First-principles data

CaNiO3 (No. 182), (10-10) surface
functional: r2SCAN+U
E_ads(H2O) on a metal or metalloid ion: -1.11 eV
E_ads(NH3) on a metal or metalloid ion: -0.92 eV
relative energy of adsorption ΔE_ad(H2O) − ΔE_ad(NH3) at a surface metal or metalloid ion: -0.19 eV

CuTaO3 (No. 12), (110) surface
functional: r²SCAN
E_ads(H2O) on a metal or metalloid ion: -0.81 eV
E_ads(NH3) on a metal or metalloid ion: -1.11 eV
relative energy of adsorption ΔE_ad(H2O) − ΔE_ad(NH3) at a surface metal or metalloid ion: 0.29 eV

MgTi3O6 (No. 148), (2-1-16) surface
functional: r2SCAN+U
E_ads(H2O) on a metal or metalloid ion: -1.45 eV
E_ads(NH3) on a metal or metalloid ion: -1.37 eV
relative energy of adsorption ΔE_ad(H2O) − ΔE_ad(NH3) at a surface metal or metalloid ion: -0.08 eV

corundum-type Mg4Ta2O9, (10-12) surface, on: cation
functional: r²SCAN
E_ads(H2O) on a metal or metalloid ion: -1.27 eV
E_ads(NH3) on a metal or metalloid ion: -1.22 eV
relative energy of adsorption ΔE_ad(H2O) − ΔE_ad(NH3) at a surface metal or metalloid ion: -0.05 eV

NbWO5 (No. 15), (100) surface
functional: r2SCAN+U
E_ads(H2O) on a metal or metalloid ion: -1.18 eV
E_ads(CO) on a metal or metalloid ion: -0.51 eV
relative energy of adsorption ΔE_ad(CO) − ΔE_ad(H2O) at a surface metal or metalloid ion: 0.68 eV

tetragonal Gd2Mo3O12, (201) surface
functional: r²SCAN
E_ads(H2O) on a metal or metalloid ion: -1.36 eV
E_ads(NH3) on a metal or metalloid ion: -1.44 eV
relative energy of adsorption ΔE_ad(H2O) − ΔE_ad(NH3) at a surface metal or metalloid ion: 0.08 eV

CoTiAs2O6 (C2/c), (010) surface
functional: r2SCAN+U
E_ads(H2O) on a metal or metalloid ion: -0.84 eV
E_ads(CO) on a metal or metalloid ion: -0.38 eV

Fe7Si4O16 (P21/c), (100) surface, on: cation, u: Fe 4
functional: r2SCAN+U with 4 eV on Fe
E_ads(H2O) on a metal or metalloid ion: -1.40 eV
E_ads(NH3) on a metal or metalloid ion: -1.60 eV
relative energy of adsorption ΔE_ad(H2O) − ΔE_ad(NH3) at a surface metal or metalloid ion: 0.20 eV

MgVO3 (No. 63), (111) surface
functional: r2SCAN+U
E_ads(H2O) on a metal or metalloid ion: -0.84 eV
E_ads(CO) on a metal or metalloid ion: -0.35 eV
relative energy of adsorption ΔE_ad(CO) − ΔE_ad(H2O) at a surface metal or metalloid ion: 0.50 eV

Mg5CdO6 (No. 12), (131) surface
functional: r²SCAN
E_ads(H2O) on a metal or metalloid ion: -0.69 eV
E_ads(NH3) on a metal or metalloid ion: -0.61 eV
relative energy of adsorption ΔE_ad(H2O) − ΔE_ad(NH3) at a surface metal or metalloid ion: -0.08 eV

dolomite-type BaTi(BO3)2, (10-14) surface, on: cation
functional: r²SCAN
remark: with the H2O split
E_ads(H2O) on a metal or metalloid ion: -0.86 eV

spinel CdFe2O4 (Fd-3m), (100) surface
functional: r2SCAN+U
remark: with the H2O split
E_ads(H2O) on a metal or metalloid ion: -1.21 eV
relative energy of adsorption ΔE_ad(CO) − ΔE_ad(H2O) at a surface metal or metalloid ion: 0.74 eV